Formula  System  Functional  Remark  Mo 3d5/2 binding energy (referenced to the Fermi level, calibrated to one measured line) [eV]  Binding energy offset of the molybdenum 3d5/2 photoemission peak from the substrate's own peak [eV]  Initial-state contribution to the Mo 3d5/2 core-level shift relative to the substrate peak [eV]  Relaxation contribution to the Mo 3d5/2 chemical shift with respect to the substrate peak [eV]
Mo(110), with half a layer of O in threefold hollows (2×1)  surface Mo atom (bonded to 10 Mo, and to O of the adsorbate; 1.2 Å below the adsorbate-free surface's top heavy atom) beside reacted Si(OEt)4 (split into C6H15O3Si (on Mo and O) and C2H5O (on Mo)), coverage 0.89 per nm²  r²SCAN ΔSCF on r²SCAN+rVV10 geometries  its lab check passed, but had no case like this; other products may be lower  227.82  -0.08  0.04  -0.12